formula	space group	system	method	remark	result
Sc₂PtPd	Fm3̄m, cubic	-	TM	-	DOS near EF (about ±0.4 eV) 0.660 states/eV per atom
Hf₂GaC	R3̄m, rhombohedral	neutral point defect v_Hf, 28-atom cell	r2SCAN meta-GGA	-	average nearest-neighbor outward relaxation at the defect site 0.117 angstrom; maximum change in position of a host atom 0.117 angstrom
Pd₄CuSn	C2/m, monoclinic	neutral point defect v_Cu, 36-atom cell	r2SCAN meta-GGA	-	DOS near EF (about ±0.4 eV) 0.436 states/eV per atom
Ga₂AlP₃(100) slab	C2, monoclinic	5.8 Å film	DFT-LDA	-	computed minimum direct band gap 0.479 eV
TiNbCAs	P-3m1	neutral C-on-As antisite, 32-atom cell, from the pure elements	r2SCAN+rVV10	-	ΔEf 2.58 eV
K₂IrBr₆(111) slab	Fm3̄m, cubic	17.6 Å film	DFT (PBEsol)	-	surface energy per unit area 0.08 J/m²
In₈Sn₃(110) slab	C2/m, monoclinic	13.0 Å film	HSE06 hybrid DFT	doubtful	DOS near EF (about ±0.2 eV) 0.393 states/eV per atom
KZnP	P6₃/mmc, hexagonal	point defect As_P, 1 in 8	DFT (PBEsol)	-	computed largest spacing between adjacent energy levels near the Fermi level 0.836 eV; computed electronic gap between occupied and empty levels 0.836 eV
ScRhCuAl(110) slab	F4̄3m, cubic	13.1 Å film	DFT (PBEsol)	-	surface energy per unit area 1.54 J/m²
Hf₆AgSb₂(101̄0) slab	P6̄2m, hexagonal	20.0 Å film	r2SCAN meta-GGA	-	DOS near EF (about ±0.2 eV) 0.749 states/eV per atom
zinc blende GaN	F4̄3m, cubic	point defect B_Ga, 1 in 16	WC	doubtful: it includes the strain energy of another functional's geometry	substitution energy -0.17 eV
YPdBi₂	P4/nmm, tetragonal	-	HSE06 hybrid DFT	doubtful: it includes the strain energy of another functional's geometry	heat of formation -0.80 eV atom⁻¹
UWB₄	Cmmm, orthorhombic	-	MS0	doubtful	magnetization M 0.13 μB per atom
BeCd₃S₂Te₂	R3m, rhombohedral	neutral point defect Cd_S (next to 1 Be), 32-atom cell	r2SCAN meta-GGA	-	maximum change in position of a host atom 0.518 angstrom
Rb3TaSe2Po2	Fmm2	(110) surface, 8.5 Å film	DFT-LDA	-	electron affinity (EA) 3.23 eV
Sn₂Ge₂S₃Se₅	Pm, monoclinic	-	rVV10	-	wavenumber of the lowest-lying optical phonon at the Brillouin zone centre (negative if imaginary) 53.36 cm^-1
YZrAs	P4/nmm, tetragonal	-	PET-OMAD-S (machine-learned potential)	-	elastic stiffness c44 58.10 GPa; VRH Poisson's ratio 0.257; longitudinal sound velocity vl (polycrystalline) 4.984 km s⁻¹; transverse sound velocity vt of the polycrystalline aggregate 2.852 km s⁻¹; ΘD (elastic) 338.9 K
Sn₃Ge₃Si₅C	Cm, monoclinic	-	r2SCAN meta-GGA	-	heat of formation 0.27 eV atom⁻¹
Ba8Pt3S	R-3m	-	PET-OMAD-S (machine-learned potential)	-	Hill-averaged shear modulus GH 18.81 GPa; E_VRH 43.46 GPa; elastic stiffness c11 32.91 GPa; elastic stiffness c12 12.58 GPa; elastic stiffness c13 4.49 GPa; elastic stiffness c33 92.79 GPa
Sn₄Bi₂P(101̄1) slab	R3̄m, rhombohedral	11.0 Å film	DFT (PBEsol)	-	surface energy per unit area 0.49 J/m²
Cs₂Cd₂SPo₂	C2/m, monoclinic	neutral point defect Cdᵢ, 28-atom cell, from the pure elements	PET-MAD-S 1.6 (machine-learned potential)	-	ΔEf 1.32 eV
Li₂RaGeSe₄	I4̄2m, tetragonal	-	PET-MAD-S 1.6 (machine-learned potential)	-	elastic stiffness c44 17.09 GPa; VRH Poisson's ratio 0.328; longitudinal sound velocity vl (polycrystalline) 3.568 km s⁻¹; transverse sound velocity vt of the polycrystalline aggregate 1.804 km s⁻¹; ΘD (elastic) 199.6 K
MgZrCu₄	F4̄3m, cubic	neutral point defect Mg_Zr, 24-atom cell, from the pure elements	HSE06 hybrid DFT	doubtful: it includes the strain energy of another functional's geometry	ΔEf -0.15 eV
Be₂Sn₂PAs₃	C2, monoclinic	-	r2SCAN+rVV10+SOC	doubtful: it includes the strain energy of another functional's geometry	heat of formation -0.26 eV atom⁻¹